First-principles data

[ωB97X-D3(BJ)] the transition state of the gas-phase oxidative addition RhCl(CO) + SiH2Cl2 → Rh(SiH2Cl)Cl2(CO), triplet path: magnitude of ν_imag = 154 cm-1, Hirshfeld partial charge summed over the first reactant's atoms = 0.16 e, sum of atomic spin populations over the first reactant = 1.83
[ωB97X-D3(BJ)] gas-phase abstraction TS connecting the reactants WO2Cl2 + SiH3 to the products WO2Cl + SiH3Cl, doublet PES: magnitude of ν_imag = 156 cm-1, r(W–Si) for the extra bond linking the two reactants = 2.78 Å, bond order (Mayer) of the additional W···Si bonding interaction between the reactants = 0.42, Hirshfeld partial charge summed over the first reactant's atoms = -0.19 e, sum of atomic spin populations over the first reactant = 0.76
[ωB97X-D3(BJ)] transition state for the gas-phase ligand-exchange reaction AlF3 + SiCl4 → AlClF2 + SiCl3F, on the singlet potential energy surface: magnitude of ν_imag = 93 cm-1, Hirshfeld partial charge summed over the first reactant's atoms = -0.09 e
[ωB97X-D3(BJ)] transition state of the gas-phase ligand exchange ZrCl4 + SiH3N(CH3)2 → Zr(N(CH3)2)Cl3 + SiH3Cl, on the singlet potential energy surface: magnitude of ν_imag = 113 cm-1, Hirshfeld partial charge summed over the first reactant's atoms = -0.05 e
[ωB97X-D3(BJ)] transition state of the gas-phase reaction HfCpCl3 + HOSiH2OSiH2OH → Hf(OSiH2OSiH2OH)Cl3 + CpH, singlet path, step 1 of 2; path: direct proton transfer from the second OH; second reactant: a molecular model of a pair of neighbouring silanols; surface modeled: silica: magnitude of ν_imag = 1327 cm-1, r(Hf–O) for the extra bond linking the two reactants = 2.11 Å, bond order (Mayer) of the additional Hf···O bonding interaction between the reactants = 0.63, Hirshfeld partial charge summed over the first reactant's atoms = -0.08 e
[ωB97X-D3(BJ)] saddle point for the gas-phase AlCl3 + HCOOH → Al(HCOO)Cl2 + HCl protonolysis reaction, on the singlet potential energy surface: magnitude of ν_imag = 149 cm-1, Hirshfeld partial charge summed over the first reactant's atoms = 0.06 e
[ωB97X-D3(BJ)] transition state of the gas-phase abstraction Ru(C6H6)(chd) + OH → Ru(cyclo[CH2CHCHCHCHCH])(C6H6) + H2O, doublet path; chd: 1,3-cyclohexadiene: magnitude of ν_imag = 1632 cm-1, r(Ru–O) for the extra bond linking the two reactants = 2.12 Å, bond order (Mayer) of the additional Ru···O bonding interaction between the reactants = 0.46, Hirshfeld partial charge summed over the first reactant's atoms = 0.16 e, sum of atomic spin populations over the first reactant = 0.93
[ωB97X-D3(BJ)] the transition state of the gas-phase ligand exchange NbH3Cp2 + Al(CH3)3 → NbH2(CH3)Cp2 + AlH(CH3)2, singlet path: magnitude of ν_imag = 326 cm-1, r(Nb–Al) for the extra bond linking the two reactants = 3.25 Å, bond order (Mayer) of the additional Nb···Al bonding interaction between the reactants = 0.20, Hirshfeld partial charge summed over the first reactant's atoms = 0.39 e
[ωB97X-D3(BJ)] the transition state of the gas-phase abstraction RuCl2(CO)3 + H → RuCl(CO)3 + HCl, doublet path: magnitude of ν_imag = 618 cm-1, r(Ru–H) for the extra bond linking the two reactants = 1.62 Å, bond order (Mayer) of the additional Ru···H bonding interaction between the reactants = 0.61, Hirshfeld partial charge summed over the first reactant's atoms = -0.03 e, sum of atomic spin populations over the first reactant = 1.00
[ωB97X-D3(BJ)] the transition state of the gas-phase addition Ta((CH3)3CN)(N(CH3)2)3 + H2O → Ta((CH3)3CNH)(N(CH3)2)3(OH), singlet path: magnitude of ν_imag = 1423 cm-1, Hirshfeld partial charge summed over the first reactant's atoms = 0.09 e
[ωB97X-D3(BJ)] transition state of the gas-phase reaction CoCp(CO) + Si(OH)(NH2)3 → CoH(OSi(NH2)3)Cp(CO), triplet path; second reactant: a molecular model of a silanol on nitride; surface modeled: silicon nitride: magnitude of ν_imag = 569 cm-1, r(Co–N) for the extra bond linking the two reactants = 2.23 Å, bond order (Mayer) of the additional Co···N bonding interaction between the reactants = 0.36, Hirshfeld partial charge summed over the first reactant's atoms = 0.18 e, sum of atomic spin populations over the first reactant = 1.98
[ωB97X-D3(BJ)] transition state of the gas-phase silylation Ru(EtCp)(dmpd) + SiH4 → Ru(EtCp)(SiH3) + Hdmpd, singlet path; Hdmpd: 2,4-dimethyl-1,3-pentadiene, dmpd: 2,4-dimethylpentadienyl: magnitude of ν_imag = 702 cm-1, r(Ru–H) for the extra bond linking the two reactants = 1.61 Å, bond order (Mayer) of the additional Ru···H bonding interaction between the reactants = 0.53, r(C–Si) for the extra bond linking the two reactants = 3.02 Å, bond order (Mayer) of the additional C···Si bonding interaction between the reactants = 0.14, Hirshfeld partial charge summed over the first reactant's atoms = 0.20 e
[ωB97X-D3(BJ)] TS for gas-phase activation of NH3 by Co(CO)3 via oxidative addition to form CoH(NH2)(CO)3, doublet PES: magnitude of ν_imag = 988 cm-1, Hirshfeld partial charge summed over the first reactant's atoms = 0.07 e, sum of atomic spin populations over the first reactant = 0.93
[ωB97X-D3(BJ)] gas-phase abstraction TS connecting the reactants WF6 + CH3 to the products WF5 + CH3F, doublet PES: magnitude of ν_imag = 970 cm-1, r(W–C) for the extra bond linking the two reactants = 3.39 Å, bond order (Mayer) of the additional W···C bonding interaction between the reactants = 0.30, Hirshfeld partial charge summed over the first reactant's atoms = -0.25 e, sum of atomic spin populations over the first reactant = 0.51
[ωB97X-D3(BJ)] transition structure for gas-phase silyl-group transfer between PtCl2(CO)2 and SiH2Cl2 to form Pt(SiHCl2)Cl(CO)2 and HCl, S = 0 pathway, step 1 of 2: magnitude of ν_imag = 212 cm-1, r(Pt–H) for the extra bond linking the two reactants = 1.76 Å, bond order (Mayer) of the additional Pt···H bonding interaction between the reactants = 0.25, Hirshfeld partial charge summed over the first reactant's atoms = 0.02 e
[ωB97X-D3(BJ)] the transition state of the gas-phase reaction MoH2Cp2 + Si(OH)(OSiH3)3 → MoH(OSi(OSiH3)3)Cp2 + H2, singlet path; second reactant: a molecular model of a lone silanol; surface modeled: silica: magnitude of ν_imag = 593 cm-1, r(Mo–H) for the extra bond linking the two reactants = 2.38 Å, bond order (Mayer) of the additional Mo···H bonding interaction between the reactants = 0.19, Hirshfeld partial charge summed over the first reactant's atoms = 0.62 e
[ωB97X-D3(BJ)] transition state of the gas-phase abstraction Rh(EtCp)(chd) + H → Rh(cyclo[C(CH2CH2)CHCHCHCH])(chd) + H2, doublet path; chd: 1,3-cyclohexadiene: magnitude of ν_imag = 1340 cm-1, Hirshfeld partial charge summed over the first reactant's atoms = 0.04 e, sum of atomic spin populations over the first reactant = 0.62
[ωB97X-D3(BJ)] transition state of the gas-phase protolysis WH2Cp2 + N2H4 → WH(NH2NH)Cp2 + H2, on the singlet potential energy surface: magnitude of ν_imag = 637 cm-1, r(W–H) for the extra bond linking the two reactants = 2.45 Å, bond order (Mayer) of the additional W···H bonding interaction between the reactants = 0.13, Hirshfeld partial charge summed over the first reactant's atoms = -0.11 e
[ωB97X-D3(BJ)] the transition state of the gas-phase protolysis Al(CH3)3 + (CH3)3CNH2 → Al((CH3)3CNH)(CH3)2 + CH4, singlet path: magnitude of ν_imag = 1525 cm-1, r(Al–H) for the extra bond linking the two reactants = 1.80 Å, bond order (Mayer) of the additional Al···H bonding interaction between the reactants = 0.18, Hirshfeld partial charge summed over the first reactant's atoms = -0.05 e
[ωB97X-D3(BJ)] transition structure for gas-phase silyl-group transfer between TaI5 and SiH2Cl2 to form Ta(SiHCl2)I4 and HI, on the singlet potential energy surface: magnitude of ν_imag = 67 cm-1, r(Ta–Cl) for the extra bond linking the two reactants = 3.00 Å, bond order (Mayer) of the additional Ta···Cl bonding interaction between the reactants = 0.24, Hirshfeld partial charge summed over the first reactant's atoms = 0.04 e
[ωB97X-D3(BJ)] the transition state of the gas-phase protolysis NbBr5 + HCl → NbBr4Cl + HBr, singlet path: magnitude of ν_imag = 571 cm-1, Hirshfeld partial charge summed over the first reactant's atoms = 0.05 e